Calculated properties

Within a mean-field microkinetic model on optB88-vdW//rev-vdW-DF2 (worse than guessing on published processes), thermal ALD of MoSi2 on Mo/Si-terminated tetragonal MoSi2(110) from MoBr4, then Si3H8 (doses: 10 Pa for 2 s then 100 Pa for 10 s, with 5 s purges) (remark: this model missed its lab check; growth from the precursor alone may be false; a dose's limit may be the assumed depth at some temperatures) is found to have a lowest temperature of the ALD window (scanned from 50 to 400 °C) of 250 °C.
Within a mean-field microkinetic model on optB88-vdW//rev-vdW-DF2 (worse than guessing on published processes), Mo thermal ALD process Mo(CH2CHCH2)4/O3/H2 on Mo(110) (doses: 10 Pa for 2 s then 100 Pa for 10 s then 100 Pa for 10 s, with 5 s purges) (remark: this model missed its lab check; the precursor already loosens a ligand as it lands; the model has no sink for the precursor's carbon, so any that stays limits growth; saturation is unsure, as dense layers rebuild the surface) is found to have a lowest temperature of the ALD window (scanned from 50 to 400 °C) of 375 °C.
Within a mean-field microkinetic model on r²SCAN+rVV10//rev-vdW-DF2 (worse than guessing on published processes), thermal ALD of Pt on Pt(111) from Pt(MeCp)(CH3)3, then CH3CH2I, then H2 (doses: 10 Pa for 2 s then 100 Pa for 10 s then 100 Pa for 10 s, with 5 s purges) (remark: this model missed its lab check; the model has no sink for the precursor's carbon, so any that stays limits growth) is found to have a lowest temperature of the ALD window (scanned from 50 to 400 °C) of 400 °C.
Within a mean-field microkinetic model on rev-vdW-DF2 (worse than guessing on published processes), thermal atomic layer deposition of Co on Co(0001) using Co(iPr-amd)2 followed by HCOOH (doses: 10 Pa for 2 s then 100 Pa for 10 s, with 5 s purges, iPr-amd: N,N'-diisopropylacetamidinate) (remark: this model missed its lab check; may miss an oxide, with no Hubbard U; the precursor already loosens a ligand as it lands; the model has no sink for the precursor's carbon, so any that stays limits growth; saturation is unsure, as dense layers rebuild the surface; rests on which adsorbates are assumed to crowd each other; the precursor may go on decomposing, so the real window may end far lower; the film may be impure) is found to have a lowest temperature of the ALD window (scanned from 50 to 400 °C) of 325 °C.
thermal ALD of Ir on Ir(111) from Ir(CH2CHCH2)(CO)3, then O2, then H2 (doses: 10 Pa for 2 s then 100 Pa for 10 s then 100 Pa for 10 s, with 5 s purges) was studied in a mean-field microkinetic model on r²SCAN+rVV10//rev-vdW-DF2 (worse than guessing on published processes) (remark: this model missed its lab check; the model has no sink for the precursor's carbon, so any that stays limits growth; the window has gaps), where its lowest temperature of the ALD window (scanned from 50 to 400 °C) equals 75 °C.